## AlBiCl₆ in P2₁/c
r2SCAN+rVV10 results
shear modulus of elasticity: 7.2 GPa
Young's modulus: 17.9 GPa
Poisson's ratio ν: 0.24
density ρ: 3.28 g/cc
bulk modulus B: 9.2 GPa
universal anisotropy factor A_U: 1.2

## LaMgAgAl in F-43m
r2SCAN results
volume per atom: 23.4 Å^3/atom

## Ba₂CuNiZn₆ in Fm-3m
r2SCAN results
average Bader charge of Ba: 1.16 e
average Bader charge of Ni: -0.66 e
average Bader charge of Cu: -0.59 e
average Bader charge of Zn: -0.18 e

## Sr2Pt2Sb in C2/c
r2SCAN+rVV10 results
K_0: 76 GPa